Calculated properties

Fe2Pd (Immm), (010) surface
functional: r2SCAN
work function: 4.13 eV

(112) BaPd<sub>2</sub>Sb<sub>2</sub> surface (P4/nmm)
functional: r2SCAN
work function: 3.72 eV

(10-14) ScHf<sub>3</sub>Be<sub>4</sub>Ge<sub>4</sub> surface (P-3m1)
functional: PBEsol
work function: 4.46 eV

(210) Mg<sub>3</sub>GaO surface (Pm-3m)
functional: PBEsol
work function: 3.54 eV